DFT results

* Hf2N2Te [Immm]: DFT-r2SCAN mass density 8.90 g/cm3, E_coh per atom 6.56 eV atom⁻¹
* N4Nb3V [P-6m2]: DFT-r2SCAN mass density 7.77 g/cm3, formation energy with respect to competing phases 55 meV/atom, E_coh per atom 6.68 eV atom⁻¹, DOS at the Fermi level 0.09 per eV per atom
* w-BN [P63mc]: r²SCAN+rVV10 mass density 3.50 g/cm3, formation energy with respect to competing phases 42 meV/atom, E_coh per atom 6.92 eV atom⁻¹ [observed: density 3.48 g/cm³ (wurtzite, 300 K); BN (zincblende, F-43m): cohesive energy 6.8 eV per atom]
* NaBiTe2 [R-3m]: r²SCAN+rVV10 mass density 6.27 g/cm3, formation energy with respect to competing phases -62 meV/atom, E_coh per atom 2.82 eV atom⁻¹
* Al4C5Hf2 [R-3m]: DFT-r2SCAN mass density 6.70 g/cm3, E_coh per atom 6.44 eV atom⁻¹, DOS at the Fermi level 0.134 per eV per atom
* LiO3V [P21]: DFT-r2SCAN mass density 2.53 g/cm3, formation energy with respect to competing phases 47 meV/atom, E_coh per atom 5.42 eV atom⁻¹ [observed: LiO3V (C2/c): density 3.005 g/cm³ (single crystal, Archimedes)]
* LuS2 [P4/nmm]: r²SCAN+rVV10 mass density 7.12 g/cm3, formation energy with respect to competing phases 87 meV/atom, E_coh per atom 5.42 eV atom⁻¹, DOS at the Fermi level 0.13 per eV per atom
* Br4O3Os2 [Pmmm]: r²SCAN+rVV10 mass density 6.70 g/cm3, formation energy with respect to competing phases 8 meV/atom, E_coh per atom 4.16 eV atom⁻¹, DOS at the Fermi level 0.54 per eV per atom
* Ir3Pt2Te10Tl3 [C2/m]: DFT-r2SCAN mass density 8.68 g/cm3, E_coh per atom 3.75 eV atom⁻¹
* BiNa3Se3 [P213]: r²SCAN+rVV10 mass density 4.88 g/cm3, formation energy with respect to competing phases 26 meV/atom, E_coh per atom 3.01 eV atom⁻¹
* CuAuInAlTe4 [I-4]: DFT-r2SCAN mass density 6.29 g/cm3, E_coh per atom 3.15 eV atom⁻¹
* AlNO2Si [Cc]: DFT-r2SCAN mass density 2.66 g/cm3, E_coh per atom 6.24 eV atom⁻¹
* B4MnRe [Pmmn]: DFT-r2SCAN mass density 9.25 g/cm3, formation energy with respect to competing phases 85 meV/atom, E_coh per atom 6.24 eV atom⁻¹, DOS at the Fermi level 0.20 per eV per atom
* Hg2KMo2NbSe3Te3 [P31m]: r²SCAN+rVV10 mass density 7.46 g/cm3, E_coh per atom 3.65 eV atom⁻¹
* Ba3Mo2O8 [C2/c]: r²SCAN+U mass density 5.50 g/cm3
* LuHf7NiRh4Ir3Bi8 [R3m]: r²SCAN+rVV10 mass density 13.34 g/cm3, formation energy with respect to competing phases 11 meV/atom, E_coh per atom 5.82 eV atom⁻¹
* As3CaCuTeTh2 [C2]: DFT-r2SCAN mass density 7.68 g/cm3, formation energy with respect to competing phases 169 meV/atom, E_coh per atom 4.82 eV atom⁻¹
* AlBi2K2Na [Ibam]: r²SCAN+rVV10 mass density 4.50 g/cm3, E_coh per atom 2.46 eV atom⁻¹
* MgAlNOF6 [Ima2]: r²SCAN+rVV10 mass density 2.64 g/cm3, formation energy with respect to competing phases -12 meV/atom, E_coh per atom 4.74 eV atom⁻¹
* Li2Ti3Pd2AuInAl2 [P3m1]: B3LYP mass density 6.02 g/cm3, formation energy with respect to competing phases 135 meV/atom
* Cs2PtC18H18Cl6 [P-3m1]: r²SCAN+rVV10 mass density 2.88 g/cm3, formation energy with respect to competing phases 47 meV/atom, E_coh per atom 4.76 eV atom⁻¹
* In7Ge2P7 [R3m]: r²SCAN+rVV10 mass density 4.80 g/cm3, formation energy with respect to competing phases 63 meV/atom, E_coh per atom 3.46 eV atom⁻¹
* Na2Se4SnZn [I-42m]: DFT-r2SCAN mass density 4.66 g/cm3, formation energy with respect to competing phases 39 meV/atom, E_coh per atom 3.00 eV atom⁻¹
* As3SeSn4 [R-3m]: DFT-r2SCAN mass density 6.61 g/cm3, E_coh per atom 3.13 eV atom⁻¹, DOS at the Fermi level 0.468 per eV per atom